Relaxed structures from a DFT study of these cases:
- (1-ethyl-1,4-cyclohexadiene)(ethylbenzene)ruthenium adsorbed on α-cristobalite SiO2(101) with 4.9 single silanols per nm²
- the reaction O-H* + Ru(PhEt)(Et-chd) → O-Ru(PhEt)(Et-chd·H)* (Ru(PhEt)(Et-chd) = (1-ethyl-1,4-cyclohexadiene)(ethylbenzene)ruthenium) on α-cristobalite SiO2(101) with 4.9 single silanols per nm²
- the reaction O-H* + Ru(PhEt)(Et-chd) → O-Ru(Et-chd)(PhEt·H)* (Ru(PhEt)(Et-chd) = (1-ethyl-1,4-cyclohexadiene)(ethylbenzene)ruthenium) on α-cristobalite SiO2(101) with 4.9 single silanols per nm²
- the reaction Ru(PhEt)(Et-chd) → Ru(PhEt)* + Et-chd (with further changes of bonds; Ru(PhEt)(Et-chd) = (1-ethyl-1,4-cyclohexadiene)(ethylbenzene)ruthenium) on α-cristobalite SiO2(101) with 4.9 single silanols per nm²

They can include metastable forms and reference structures, such as a clean host or a free molecule. Learned potentials proposed many of the starting structures, and made any amorphous part.

A slab (C16H38O64RuSi32), relaxed in r2SCAN+rVV10 with the first 40 atoms held:
151
Lattice="12.8567 0 0 -2.0524 12.6918 0 0 0 30" pbc="T T F"
H 7.08 2.814 6
H 3.353 5.987 6
H -0.375 9.16 6
H 8.755 12.333 6
H 1.73 0.184 6.474
H 10.859 3.357 6.474
H 7.132 6.53 6.474
H 3.405 9.703 6.474
O 5.86 1.102 7.332
O 2.133 4.275 7.332
O 11.262 7.448 7.332
O 7.535 10.621 7.332
Si 6.589 2.542 7.355
Si 2.862 5.715 7.355
Si -0.866 8.888 7.355
Si 8.264 12.061 7.355
Si 2.254 0.294 7.843
O 9.266 0.518 7.774
Si 11.383 3.467 7.843
O 5.539 3.691 7.774
Si 7.656 6.64 7.843
O 1.812 6.864 7.774
Si 3.929 9.813 7.843
O 10.942 10.037 7.774
O 0 2.816 7.898
O 9.129 5.989 7.898
O 5.402 9.162 7.898
O 1.675 12.335 7.898
Si 5.232 0.017 8.345
O 2.383 1.84 8.29
Si 1.505 3.19 8.345
O 11.512 5.013 8.29
Si 10.634 6.363 8.345
O 7.785 8.186 8.29
Si 6.907 9.536 8.345
O 4.058 11.358 8.29
O 7.806 2.577 8.414
O 4.078 5.75 8.414
O 0.351 8.923 8.414
O 9.48 12.096 8.414
Si 9.104 1.72 8.837
O 10.409 2.673 8.867
Si 5.38 4.894 8.853
O 6.682 5.849 8.864
Si 1.649 8.067 8.858
O 2.955 9.018 8.864
Si 10.775 11.239 8.851
O -0.774 12.189 8.865
O 5.268 0.621 9.845
O 1.544 3.795 9.843
O 10.639 7 9.829
O 6.955 10.172 9.82
O 8.876 1.115 10.309
O 10.537 10.681 10.345
O 5.212 4.331 10.36
O 1.448 7.519 10.365
O 5.523 8.474 11.231
Si 4.636 0.349 11.303
O 0.14 2.103 11.284
Si 0.918 3.522 11.303
O 9.272 5.304 11.282
Si 10.022 6.742 11.296
Si 6.302 9.893 11.26
O 1.781 11.637 11.276
O 5.249 11.075 11.581
O 3.629 1.562 11.66
O -0.103 4.72 11.657
O 8.99 7.92 11.681
Si 9.42 1.293 11.814
Si 5.72 4.521 11.887
Si 1.957 7.679 11.897
Si 11.077 10.83 11.862
O 10.88 0.622 11.969
O -0.312 10.178 11.966
O 7.186 3.882 12.113
O 3.44 7.063 12.055
O 9.568 2.85 12.213
O 5.815 6.074 12.313
O -1.643 12.382 12.317
O 5.795 0.328 12.439
Si 12.391 1.05 12.351
O 2.081 3.512 12.428
Si 8.741 4.231 12.376
O 11.219 6.749 12.38
Si 4.976 7.451 12.368
O 2.054 9.228 12.362
O 7.461 9.923 12.38
Si 1.194 10.594 12.377
Si 5.097 12.18 12.749
O 8.383 0.533 12.786
Si 3.433 2.704 12.793
O 4.69 3.719 12.841
Si -0.338 5.874 12.77
O 0.947 6.849 12.85
Si 8.779 9.078 12.805
O 10.064 10.054 12.847
O 12.474 1.791 13.799
O 5.232 8.088 13.842
O 8.917 4.814 13.881
O 1.302 11.236 13.864
H 4.99 9.009 14.007
H 0.966 12.129 14
H 9.807 5.083 14.147
O 5.025 11.356 14.144
O 3.255 1.992 14.244
O -0.707 5.189 14.202
H 6.457 2.129 14.265
O 8.585 8.472 14.291
H -0.321 4.326 14.386
H 11.913 1.448 14.506
H 7.723 8.082 14.472
H 7.628 11.788 14.563
H 9.866 1.59 14.678
H 3.971 2.106 14.877
H 5.309 11.842 14.943
C 6.457 2.019 15.343
H 5.4 0.125 15.353
C 7.965 12.17 15.526
C 9.897 0.991 15.583
H 7.603 3.826 15.686
H 8.984 11.78 15.694
C 5.875 0.893 15.953
H 10.133 3.612 16.069
H -0.3 2.82 16.195
C 7.103 2.988 16.156
H 6.396 10.915 16.573
C 6.984 11.826 16.63
Ru 8.038 1.063 16.696
C 10.135 1.619 16.833
C 10.517 3.07 16.939
C 12.033 3.256 17.05
H -0.563 4.315 17.1
C 5.957 0.739 17.364
C 7.05 2.895 17.574
H 10.046 3.515 17.823
H 3.507 12.533 17.823
H 11.438 0.174 17.901
H -0.434 2.77 17.946
C 7.209 12.453 17.883
C 10.46 0.679 17.98
C 6.488 1.767 18.2
H 7.509 3.675 18.168
H 6.758 12.051 18.785
H 10.454 1.229 18.924
C 6.44 1.6 19.694
H 6.478 0.53 19.913
H 5.459 1.942 20.045
H 8.521 2.038 20.08
H 7.446 3.406 20.385
C 7.538 2.322 20.462
H 7.494 2.066 21.521

A slab (C16H38O64RuSi32), relaxed in r2SCAN+rVV10 with the first 40 atoms held:
151
Lattice="12.8567 0 0 -2.0524 12.6918 0 0 0 30" pbc="T T F"
H 7.08 2.814 6
H 3.353 5.987 6
H -0.375 9.16 6
H 8.755 12.333 6
H 1.73 0.184 6.474
H 10.859 3.357 6.474
H 7.132 6.53 6.474
H 3.405 9.703 6.474
O 5.86 1.102 7.332
O 2.133 4.275 7.332
O 11.262 7.448 7.332
O 7.535 10.621 7.332
Si 6.589 2.542 7.355
Si 2.862 5.715 7.355
Si -0.866 8.888 7.355
Si 8.264 12.061 7.355
Si 2.254 0.294 7.843
O 9.266 0.518 7.774
Si 11.383 3.467 7.843
O 5.539 3.691 7.774
Si 7.656 6.64 7.843
O 1.812 6.864 7.774
Si 3.929 9.813 7.843
O 10.942 10.037 7.774
O 0 2.816 7.898
O 9.129 5.989 7.898
O 5.402 9.162 7.898
O 1.675 12.335 7.898
Si 5.232 0.017 8.345
O 2.383 1.84 8.29
Si 1.505 3.19 8.345
O 11.512 5.013 8.29
Si 10.634 6.363 8.345
O 7.785 8.186 8.29
Si 6.907 9.536 8.345
O 4.058 11.358 8.29
O 7.806 2.577 8.414
O 4.078 5.75 8.414
O 0.351 8.923 8.414
O 9.48 12.096 8.414
Si 10.783 11.241 8.843
Si 9.104 1.718 8.854
O 10.407 2.673 8.864
Si 5.376 4.891 8.854
O 6.68 5.845 8.865
Si 1.651 8.065 8.854
O 2.953 9.021 8.864
O -0.774 12.198 8.863
O 5.26 0.655 9.826
O 1.533 3.847 9.817
O 10.611 6.992 9.836
O 6.94 10.173 9.824
O 8.913 1.13 10.348
O 5.169 4.315 10.349
O 10.609 10.654 10.334
O 1.463 7.495 10.355
O 0.08 2.176 11.204
O 5.508 8.485 11.237
Si 4.61 0.402 11.276
Si 0.864 3.595 11.257
O 9.234 5.322 11.325
Si 9.988 6.754 11.307
Si 6.282 9.908 11.267
O 1.786 11.67 11.258
O 3.583 1.597 11.622
O -0.152 4.793 11.614
O 5.245 11.104 11.599
O 8.954 7.937 11.687
Si 9.403 1.328 11.879
Si 5.67 4.498 11.88
Si 1.958 7.686 11.887
Si -1.758 10.879 11.856
O 10.886 0.728 12.1
O 7.134 3.86 12.077
O 3.433 7.075 12.106
O -0.293 10.262 12.121
O -1.633 12.449 12.221
Si 12.429 1.127 12.333
O 9.513 2.885 12.272
O 5.802 6.06 12.273
O 2.081 9.249 12.28
O 5.78 0.422 12.396
O 2.026 3.594 12.382
Si 8.664 4.254 12.411
O 11.19 6.805 12.388
Si 4.979 7.443 12.367
O 7.437 9.943 12.395
Si 1.252 10.628 12.384
Si 5.038 12.229 12.745
O 8.377 0.515 12.836
Si 3.343 2.734 12.752
O 4.619 3.721 12.838
Si -0.368 5.921 12.763
O 0.919 6.9 12.844
Si 8.775 9.112 12.79
O 10.045 10.109 12.796
O -0.212 1.803 13.803
O 5.188 8.135 13.832
O 8.752 4.849 13.911
O 1.449 11.301 13.859
H 0.694 1.782 14.144
O 2.967 2.031 14.174
O -0.705 5.216 14.188
H 6.052 7.993 14.239
O 8.553 8.432 14.243
H 2.35 11.265 14.207
O 4.694 11.501 14.164
H -0.402 4.313 14.33
H 9.616 5.093 14.261
H 5.037 10.607 14.283
H 3.386 1.19 14.383
H 10.727 0.028 14.563
H -1.048 8.851 14.608
H -1.887 11.764 14.846
H 8.803 8.943 15.024
C 8.841 11.928 15.28
C 10.149 11.39 15.447
C -0.92 8.573 15.657
H 10.235 2.152 15.82
H 0.072 8.135 15.773
H 11.2 7.799 15.888
H 6.745 11.812 15.857
C 7.739 11.414 16.021
H -0.336 10.543 16.319
C 10.402 10.406 16.421
H -0.239 1.881 16.509
H 9.056 4.246 16.577
C -1.092 9.794 16.567
H 8.925 1.802 16.942
C 9.914 2.266 16.861
C 7.976 10.45 17.013
H 10.764 4.257 17.054
C 9.804 3.755 17.203
C 9.307 9.988 17.245
Ru 9.373 12.191 17.38
C 12.264 1.481 17.455
H -0.933 9.507 17.611
H 7.165 10.083 17.631
C 10.882 1.558 17.768
H 9.494 9.28 18.044
H 1.372 0.988 18.187
H 9.515 3.897 18.246
C 0.378 1.206 18.584
C 10.543 12.64 19.133
C 10.53 1.35 19.231
H 9.448 1.246 19.341
H 0.484 2.027 19.313
C 11.22 0.022 19.462
H -1.696 11.839 19.525
H 10.856 2.163 19.903
H 8.716 11.973 20.113

A slab (C16H38O64RuSi32), relaxed in r2SCAN+rVV10 with the first 40 atoms held:
151
Lattice="12.8567 0 0 -2.0524 12.6918 0 0 0 30" pbc="T T F"
H 7.08 2.814 6
H 3.353 5.987 6
H -0.375 9.16 6
H 8.755 12.333 6
H 1.73 0.184 6.474
H 10.859 3.357 6.474
H 7.132 6.53 6.474
H 3.405 9.703 6.474
O 5.86 1.102 7.332
O 2.133 4.275 7.332
O 11.262 7.448 7.332
O 7.535 10.621 7.332
Si 6.589 2.542 7.355
Si 2.862 5.715 7.355
Si -0.866 8.888 7.355
Si 8.264 12.061 7.355
Si 2.254 0.294 7.843
O 9.266 0.518 7.774
Si 11.383 3.467 7.843
O 5.539 3.691 7.774
Si 7.656 6.64 7.843
O 1.812 6.864 7.774
Si 3.929 9.813 7.843
O 10.942 10.037 7.774
O 0 2.816 7.898
O 9.129 5.989 7.898
O 5.402 9.162 7.898
O 1.675 12.335 7.898
Si 5.232 0.017 8.345
O 2.383 1.84 8.29
Si 1.505 3.19 8.345
O 11.512 5.013 8.29
Si 10.634 6.363 8.345
O 7.785 8.186 8.29
Si 6.907 9.536 8.345
O 4.058 11.358 8.29
O 7.806 2.577 8.414
O 4.078 5.75 8.414
O 0.351 8.923 8.414
O 9.48 12.096 8.414
Si 1.647 8.067 8.844
Si 10.781 11.238 8.849
Si 9.103 1.717 8.855
O 10.407 2.672 8.865
Si 5.378 4.894 8.86
O 6.682 5.847 8.864
O 2.954 9.016 8.865
O -0.776 12.197 8.862
O 5.283 0.658 9.821
O 1.502 3.817 9.839
O 10.65 7.006 9.82
O 6.946 10.154 9.834
O 1.413 7.487 10.33
O 10.607 10.645 10.338
O 8.895 1.143 10.351
O 5.193 4.363 10.379
O 9.207 5.329 11.239
O 1.753 11.684 11.21
Si 4.603 0.401 11.253
O 0.044 2.183 11.284
Si 0.852 3.584 11.298
Si 9.977 6.757 11.259
O 5.494 8.5 11.268
Si 6.292 9.91 11.284
O 3.591 1.618 11.567
O 8.957 7.958 11.599
O 5.268 11.122 11.591
O -0.139 4.801 11.678
Si 1.93 7.697 11.845
Si 9.374 1.335 11.888
Si 5.651 4.551 11.924
Si 11.085 10.871 11.868
O 3.389 7.039 12.02
O 10.843 0.712 12.105
O -0.298 10.263 12.125
O 7.129 3.954 12.169
O 2.088 9.264 12.213
O -1.657 12.441 12.218
O 9.488 2.901 12.27
Si 1.249 10.637 12.347
O 5.746 0.397 12.398
Si 12.382 1.1 12.38
O 2.028 3.568 12.416
Si 8.688 4.296 12.383
O 5.737 6.101 12.38
O 11.139 6.786 12.38
Si 4.9 7.488 12.385
O 7.443 9.931 12.42
Si 3.358 2.706 12.742
Si 5.02 12.225 12.749
O 8.326 0.552 12.844
Si -0.389 5.965 12.78
O 0.887 6.953 12.829
Si 8.78 9.079 12.764
O 10.032 10.101 12.813
O 4.609 3.727 12.854
O 8.93 4.984 13.843
O 5.024 8.295 13.787
O 1.493 11.321 13.811
O 12.541 1.702 13.879
O 3.077 1.929 14.146
H 2.402 11.275 14.141
H 3.337 1.001 14.192
H 0.578 1.741 14.238
H 9.833 4.944 14.189
O -0.768 5.367 14.242
O 8.603 8.371 14.208
H 4.989 10.547 14.219
O 4.683 11.463 14.15
H 8.788 7.428 14.268
H 3.035 5.84 14.56
H 4.848 7.823 14.633
H 2.655 8.326 14.597
H -0.125 4.851 14.738
H 6.701 6.283 14.778
H 1.158 3.664 15.197
C 2.82 6.359 15.492
C 2.315 7.791 15.482
H 1.218 7.888 15.518
C 6.464 6.311 15.833
H 5.873 4.228 15.912
H 3.403 3.73 16.065
H 6.891 8.413 16.062
C 1.278 3.52 16.276
H 1.236 2.444 16.456
C 6.001 5.139 16.483
C 6.564 7.509 16.558
C 2.616 4.117 16.716
C 2.597 5.619 16.685
C 3.032 8.297 16.716
H 0.437 3.98 16.801
H 3.41 9.314 16.756
Ru 4.462 6.684 16.882
H 0.818 6.625 17.561
H 2.845 3.781 17.733
C 1.869 6.372 17.787
C 5.767 5.133 17.886
C 6.204 7.522 17.931
C 2.795 7.563 17.905
H 5.458 4.213 18.364
H 6.229 8.456 18.48
C 5.867 6.323 18.63
H 1.874 5.783 18.707
H 3.007 7.997 18.877
H 3.749 5.278 20.103
C 5.607 6.384 20.111
H 5.186 7.368 20.337
H 5.144 4.308 20.582
H 6.572 6.347 20.629
C 4.691 5.297 20.655
H 4.468 5.477 21.707

A slab (C16H38O64RuSi32), relaxed in r2SCAN+rVV10 with the first 40 atoms held:
151
Lattice="12.8567 0 0 -2.0524 12.6918 0 0 0 30" pbc="T T F"
H 7.08 2.814 6
H 3.353 5.987 6
H -0.375 9.16 6
H 8.755 12.333 6
H 1.73 0.184 6.474
H 10.859 3.357 6.474
H 7.132 6.53 6.474
H 3.405 9.703 6.474
O 5.86 1.102 7.332
O 2.133 4.275 7.332
O 11.262 7.448 7.332
O 7.535 10.621 7.332
Si 6.589 2.542 7.355
Si 2.862 5.715 7.355
Si -0.866 8.888 7.355
Si 8.264 12.061 7.355
Si 2.254 0.294 7.843
O 9.266 0.518 7.774
Si 11.383 3.467 7.843
O 5.539 3.691 7.774
Si 7.656 6.64 7.843
O 1.812 6.864 7.774
Si 3.929 9.813 7.843
O 10.942 10.037 7.774
O 0 2.816 7.898
O 9.129 5.989 7.898
O 5.402 9.162 7.898
O 1.675 12.335 7.898
Si 5.232 0.017 8.345
O 2.383 1.84 8.29
Si 1.505 3.19 8.345
O 11.512 5.013 8.29
Si 10.634 6.363 8.345
O 7.785 8.186 8.29
Si 6.907 9.536 8.345
O 4.058 11.358 8.29
O 7.806 2.577 8.414
O 4.078 5.75 8.414
O 0.351 8.923 8.414
O 9.48 12.096 8.414
Si 1.654 8.068 8.849
Si 9.103 1.716 8.852
O 10.405 2.674 8.866
Si 5.376 4.892 8.855
O 6.682 5.845 8.865
O 2.954 9.024 8.862
Si 10.78 11.238 8.851
O -0.776 12.195 8.863
O 5.263 0.675 9.814
O 1.497 3.833 9.828
O 10.634 6.965 9.844
O 6.954 10.185 9.817
O 8.902 1.118 10.341
O 10.599 10.652 10.346
O 5.168 4.335 10.356
O 1.478 7.508 10.351
Si 4.572 0.428 11.243
O 5.548 8.474 11.217
O 1.722 11.712 11.198
O 0.017 2.218 11.264
Si 0.833 3.621 11.284
Si 10 6.765 11.313
Si 6.28 9.918 11.25
O 9.185 5.365 11.37
O 3.563 1.637 11.577
O -0.145 4.852 11.648
O 9 7.998 11.627
O 5.214 11.094 11.556
Si 9.368 1.304 11.88
Si 5.649 4.513 11.893
Si 1.973 7.748 11.875
Si 11.078 10.894 11.875
O 10.844 0.702 12.125
O 7.112 3.866 12.099
O 3.443 7.133 12.116
O -0.311 10.281 12.143
O 2.095 9.319 12.234
O -1.663 12.468 12.21
O 9.467 2.868 12.267
O 5.791 6.071 12.306
O 5.733 0.418 12.371
Si 12.381 1.134 12.368
O 2.007 3.597 12.395
Si 8.648 4.252 12.415
O 11.17 6.802 12.426
Si 4.993 7.471 12.372
O 7.427 9.979 12.391
Si 1.234 10.678 12.353
Si 3.326 2.736 12.747
Si 4.979 12.209 12.706
O 8.319 0.493 12.819
O 4.593 3.738 12.841
Si -0.333 5.987 12.802
O 0.924 6.999 12.835
Si 8.756 9.131 12.76
O 10.024 10.133 12.84
O 5.208 8.208 13.815
O 1.47 11.39 13.805
O 12.551 1.748 13.857
O 8.892 4.877 13.899
H 0.583 1.992 14.144
H 2.38 11.356 14.133
O 4.606 11.442 14.1
H 3.257 1.051 14.222
O 3.01 1.981 14.153
H 6.102 8.161 14.181
O 8.398 8.445 14.191
H 4.878 10.517 14.173
O -0.425 5.368 14.287
H 11.646 4.879 14.545
H 8.925 7.695 14.484
H 8.85 4.253 14.639
H 9.283 12.022 14.656
H 9.529 2.205 14.768
H 6.827 11.743 14.944
H 6.685 3.625 15.123
H 7.289 1.194 15.316
H -1.426 10.219 15.457
H 5.276 2.694 15.615
H 11.626 3.188 15.632
C 8.87 11.884 15.648
H 0.601 0.017 15.745
C 9.625 2.444 15.824
C 7.469 11.708 15.811
C 6.275 3.006 15.926
C 7.177 1.803 16.217
H 0.069 10.78 16.208
C 10.783 3.292 16.315
H 10.564 4.371 16.448
C -1.008 10.685 16.353
C -1.654 12.052 16.594
C 8.534 2.218 16.714
H 6.168 3.639 16.81
C 9.718 11.922 16.766
H 6.694 1.168 16.968
Ru 10.073 0.745 17.056
C 6.911 11.455 17.091
H -1.188 10.013 17.194
H 5.846 11.285 17.194
H -1.221 12.523 17.481
C 11.085 2.555 17.602
H 12.111 2.464 17.944
C 8.654 2.89 18.072
H 8.582 3.992 18.056
C 9.124 11.818 18.058
C 7.737 11.527 18.222
C 10.002 2.345 18.492
H 7.868 2.521 18.735
H 9.754 11.918 18.935
H 7.325 11.396 19.215
H 10.186 2.09 19.53

A slab (C16H38O64RuSi32), relaxed in r2SCAN+rVV10 with the first 40 atoms held:
151
Lattice="12.8567 0 0 -2.0524 12.6918 0 0 0 30" pbc="T T F"
H 7.08 2.814 6
H 3.353 5.987 6
H -0.375 9.16 6
H 8.755 12.333 6
H 1.73 0.184 6.474
H 10.859 3.357 6.474
H 7.132 6.53 6.474
H 3.405 9.703 6.474
O 5.86 1.102 7.332
O 2.133 4.275 7.332
O 11.262 7.448 7.332
O 7.535 10.621 7.332
Si 6.589 2.542 7.355
Si 2.862 5.715 7.355
Si -0.866 8.888 7.355
Si 8.264 12.061 7.355
Si 2.254 0.294 7.843
O 9.266 0.518 7.774
Si 11.383 3.467 7.843
O 5.539 3.691 7.774
Si 7.656 6.64 7.843
O 1.812 6.864 7.774
Si 3.929 9.813 7.843
O 10.942 10.037 7.774
O 0 2.816 7.898
O 9.129 5.989 7.898
O 5.402 9.162 7.898
O 1.675 12.335 7.898
Si 5.232 0.017 8.345
O 2.383 1.84 8.29
Si 1.505 3.19 8.345
O 11.512 5.013 8.29
Si 10.634 6.363 8.345
O 7.785 8.186 8.29
Si 6.907 9.536 8.345
O 4.058 11.358 8.29
O 7.806 2.577 8.414
O 4.078 5.75 8.414
O 0.351 8.923 8.414
O 9.48 12.096 8.414
Si 9.11 1.72 8.846
Si 10.776 11.238 8.846
O 10.407 2.68 8.863
Si 5.379 4.895 8.855
O 6.681 5.848 8.864
Si 1.648 8.065 8.852
O 2.952 9.019 8.865
O -0.774 12.19 8.865
O 5.236 0.62 9.85
O 1.532 3.839 9.82
O 10.633 7.002 9.828
O 6.956 10.172 9.821
O 8.947 1.124 10.335
O 1.438 7.49 10.347
O 10.549 10.652 10.331
O 5.203 4.34 10.364
O 0.121 2.134 11.221
O 5.494 8.51 11.241
Si 4.629 0.387 11.329
Si 0.875 3.565 11.262
O 9.222 5.354 11.301
Si 10 6.775 11.293
Si 6.294 9.919 11.262
O 1.774 11.674 11.346
O -0.162 4.747 11.622
O 5.259 11.119 11.568
O 3.637 1.606 11.702
O 8.991 7.978 11.66
Si 11.087 10.839 11.843
Si 9.449 1.341 11.857
Si 5.695 4.545 11.895
Si 1.952 7.654 11.873
O 3.433 7.041 12.04
O -0.315 10.157 11.992
O 10.919 0.727 12.113
O 7.154 3.897 12.133
O 9.549 2.907 12.224
O -1.597 12.402 12.218
O 5.815 6.102 12.305
O 2.059 9.209 12.309
O 5.814 0.375 12.433
Si 12.472 1.082 12.353
O 2.041 3.586 12.38
Si 8.703 4.273 12.395
O 11.198 6.786 12.381
Si 4.958 7.468 12.366
O 7.445 9.944 12.392
Si 1.197 10.574 12.378
Si 5.108 12.215 12.747
O 8.4 0.559 12.799
Si 3.375 2.777 12.792
Si -0.371 5.889 12.754
O 0.932 6.847 12.837
Si 8.78 9.119 12.8
O 10.054 10.112 12.844
O 4.645 3.773 12.853
O -0.153 1.744 13.825
O 5.181 8.104 13.845
O 8.867 4.861 13.899
O 1.311 11.251 13.855
H 5.004 9.043 13.988
O 5.004 11.372 14.128
H 0.751 1.705 14.168
H 6.353 2.121 14.165
H 9.76 5.099 14.182
O -0.742 5.207 14.184
O 3.007 2.179 14.258
O 8.62 8.496 14.282
H -0.367 4.344 14.391
H 7.786 8.055 14.473
H 1.049 10.715 14.606
H 9.797 1.548 14.82
H 3.713 1.798 14.792
H 7.518 11.752 14.76
H 5.224 11.864 14.946
H 5.233 0.117 15.19
C 6.274 2.02 15.24
H 7.387 3.832 15.645
C 9.693 0.981 15.738
C 7.771 12.165 15.736
C 5.653 0.897 15.817
H 8.778 11.798 15.995
C 6.855 2.998 16.087
H 12.18 2.783 16.198
H 9.803 3.619 16.183
Ru 7.745 1.075 16.714
H 6.13 10.926 16.695
C 6.706 11.845 16.767
C 9.831 1.642 16.979
C 10.214 3.093 17.049
C 11.737 3.256 17.077
H 12.022 4.31 17.091
C 5.621 0.763 17.234
C 6.702 2.922 17.499
H 3.138 12.564 17.677
H 9.781 3.556 17.942
H 12.168 2.778 17.96
C 6.832 12.506 18.018
C 6.091 1.802 18.093
H 7.118 3.708 18.115
H 11.052 0.241 18.188
C 10.069 0.743 18.179
H 6.319 12.122 18.895
H 9.988 1.321 19.102
C 5.934 1.653 19.582
H 5.978 0.585 19.818
H 4.923 1.978 19.854
H 7.971 2.14 20.116
H 6.847 3.486 20.324
C 6.957 2.405 20.421
H 6.84 2.16 21.476

A slab (C16H38O64RuSi32), relaxed in r2SCAN+rVV10 with the first 40 atoms held:
151
Lattice="12.8567 0 0 -2.0524 12.6918 0 0 0 30" pbc="T T F"
H 7.08 2.814 6
H 3.353 5.987 6
H -0.375 9.16 6
H 8.755 12.333 6
H 1.73 0.184 6.474
H 10.859 3.357 6.474
H 7.132 6.53 6.474
H 3.405 9.703 6.474
O 5.86 1.102 7.332
O 2.133 4.275 7.332
O 11.262 7.448 7.332
O 7.535 10.621 7.332
Si 6.589 2.542 7.355
Si 2.862 5.715 7.355
Si -0.866 8.888 7.355
Si 8.264 12.061 7.355
Si 2.254 0.294 7.843
O 9.266 0.518 7.774
Si 11.383 3.467 7.843
O 5.539 3.691 7.774
Si 7.656 6.64 7.843
O 1.812 6.864 7.774
Si 3.929 9.813 7.843
O 10.942 10.037 7.774
O 0 2.816 7.898
O 9.129 5.989 7.898
O 5.402 9.162 7.898
O 1.675 12.335 7.898
Si 5.232 0.017 8.345
O 2.383 1.84 8.29
Si 1.505 3.19 8.345
O 11.512 5.013 8.29
Si 10.634 6.363 8.345
O 7.785 8.186 8.29
Si 6.907 9.536 8.345
O 4.058 11.358 8.29
O 7.806 2.577 8.414
O 4.078 5.75 8.414
O 0.351 8.923 8.414
O 9.48 12.096 8.414
Si 10.781 11.237 8.85
Si 9.106 1.72 8.855
O 10.408 2.675 8.864
Si 5.378 4.893 8.855
O 6.68 5.847 8.864
Si 1.651 8.065 8.853
O 2.953 9.021 8.864
O -0.776 12.195 8.864
O 5.249 0.658 9.823
O 1.509 3.839 9.824
O 10.641 7.005 9.822
O 6.934 10.178 9.823
O 10.597 10.639 10.338
O 8.917 1.155 10.358
O 5.185 4.328 10.356
O 1.463 7.493 10.353
O 0.056 2.179 11.227
O 5.481 8.504 11.233
O 1.727 11.695 11.241
Si 4.57 0.418 11.261
Si 0.84 3.598 11.271
O 9.21 5.332 11.254
Si 9.975 6.761 11.267
Si 6.254 9.927 11.259
O 3.559 1.629 11.595
O -0.17 4.804 11.636
O 8.943 7.959 11.601
O 5.22 11.127 11.576
Si 9.384 1.348 11.899
Si 5.659 4.531 11.894
Si 1.938 7.708 11.887
Si 11.063 10.858 11.873
O 10.859 0.745 12.144
O 7.131 3.922 12.131
O 3.409 7.1 12.137
O -0.324 10.257 12.149
O -1.68 12.428 12.221
O 9.488 2.907 12.305
O 5.777 6.094 12.284
O 2.059 9.275 12.258
O 5.733 0.434 12.387
Si 12.413 1.123 12.358
O 2.009 3.61 12.392
Si 8.676 4.3 12.394
O 11.145 6.812 12.38
Si 4.955 7.478 12.381
O 7.407 9.96 12.395
Si 1.221 10.648 12.379
Si 3.331 2.75 12.745
Si 8.726 9.087 12.748
Si 4.994 12.246 12.726
O 8.332 0.531 12.823
O 4.605 3.742 12.835
Si -0.4 5.948 12.765
O 0.887 6.928 12.837
O 10.005 10.078 12.816
O -0.188 1.77 13.821
O 8.883 5.001 13.849
O 5.173 8.186 13.834
O 1.452 11.332 13.842
O 4.635 11.507 14.136
H 0.721 1.748 14.151
O 2.982 2.029 14.164
O -0.789 5.304 14.202
H 6.07 8.14 14.194
O 8.385 8.38 14.172
H 2.36 11.295 14.174
H 9.741 4.865 14.274
H 4.996 10.623 14.278
H 3.398 1.181 14.351
H 8.783 7.523 14.357
H 9.245 12.039 14.498
H -0.263 4.604 14.599
H 7.961 2.66 14.868
H 6.84 12.219 15.065
H 10.179 2.647 15.216
H 11.166 9.554 15.219
H -1.307 12.036 15.276
C 8.925 11.879 15.52
H 7.587 1.086 15.569
H 6.386 2.382 15.599
C 7.453 2.16 15.693
H -0.059 9.934 15.783
C 7.543 11.966 15.842
H -0.322 2.998 15.869
C -1.119 10.017 16.025
C -1.524 11.484 16.195
C 10.453 2.644 16.267
C 9.874 11.619 16.52
C 11.826 3.138 16.687
H -1.311 9.454 16.94
C 7.978 2.626 17.041
H 11.865 4.195 17.006
H -0.93 11.941 16.993
Ru 10.64 0.699 17.186
H 7.699 3.682 17.185
C 7.081 11.682 17.152
C 9.463 2.538 17.281
H 6.021 11.712 17.373
H 7.464 2.081 17.841
C 12.113 2.133 17.78
H 0.266 1.765 17.933
C 9.409 11.479 17.861
C 8.017 11.455 18.172
C 9.927 2.914 18.679
H 10.134 11.35 18.657
C 11.135 2.019 18.801
H 10.126 3.993 18.817
H 7.692 11.289 19.191
H 9.164 2.629 19.407
H 11.382 1.561 19.753
